Calculated properties

Sr2LaVO6 (Cmc21) by r2SCAN → average volume per atom 16 Å^3/atom
CuSrSi (P6₃/mmc, No. 194) by PBEsol → average volume per atom 22 Å^3/atom
Sc₂O₂Se (112̄0) (P3̄m1, No. 164) by r2SCAN+rVV10 → IP from the functional used for the slab 4.37 eV, electron affinity χ at the slab's level of theory 2.96 eV
TiN electrode on a dielectric bilayer of 1.9 nm HfO₂ and 0.7 nm SiO₂ with 3 zirconium, 3 nitrogen and 4 molybdenum atoms in the capping, oxygen and contact planes respectively by PBEsol → work of separation W_sep 7.42 J m⁻²
BiZrLa (P4/nmm, No. 129) by PBE → magnetisation μ0M 0.04 T, magnitude of the spin polarization at the Fermi level 15 %, energy of the lowest non-ferromagnetic order relative to the ferromagnetic state 1 meV per magnetic atom
BiPbCsF₆ (P2₁/m, No. 11) by r2SCAN → formation enthalpy -2.7 eV per atom
NiTa3S6 (P6322) by r2SCAN → magnetic moment 0.0 μB per atom
Ba2Ca9Sb6 (P-31m) by PBE → magnetic moment 0.0 μB per atom
CdRb₄O₃ (C2/c, No. 15), O interstitial (Oᵢ) by r2SCAN → interstitial oxygen binding energy 0.69 eV, relaxation volume of one O interstitial 9.9 Å3, total magnetic moment of the cell with one extra O atom relative to the pristine cell 0.00 Bohr magnetons
BiPbCo₂Zr₂ (P4̄m2, No. 115) by r2SCAN → largest atomic magnetic moment 0.75 Bohr magnetons, magnetisation μ0M 0.00 T, magnitude of the spin polarization at the Fermi level 0.0 %, energy of the lowest non-ferromagnetic order relative to the ferromagnetic state -14 meV per magnetic atom
PtBa₂ (P3̄m1, No. 164) by PBE → computed Eg 0.0 eV
Ca₃Sb₂ (calcium antimonide) (Pnma, No. 62), H interstitial (Hᵢ) by r2SCAN, against HSE06's band edges → acceptor level of interstitial hydrogen above the valence-band maximum 0.34 eV, min(ET − EV, EC − ET) for the deepest defect level 0.34 eV
HgNiPrH₂ (P6₃/mmc, No. 194) by r2SCAN → crystallographic density Dx 9.31 g/cm3, energy above the convex hull of competing phases 50 meV atom⁻¹, total DOS at the Fermi energy 0.51 per eV per atom
cubic tungsten carbide by r2SCAN+rVV10 → computed Eg 0.0 eV; vs experimental value: band gap 0 eV (cubic, a metal, no gap)
WSe₂ doped to 10^20.7 cm⁻³ with niobium, grown at 1100 °C in 10^−3.5 bar of hydrogen with the anion chemical potential a fraction 0.3 of the way from the anion-poor to the anion-rich limit, and subsequently annealed at 425 °C by r2SCAN → log10 of the p-type carrier density in 1/cm³ 20.70, acceptor ionization energy 0.0823 eV, decimal logarithm of the solubility in atoms per cubic centimetre 21.08, solute supersaturation Δμ -0.265 eV
GaN: GaN with 4 H added, structure 7e2d38 by r2SCAN → energy relative to the starting structure -4.80 eV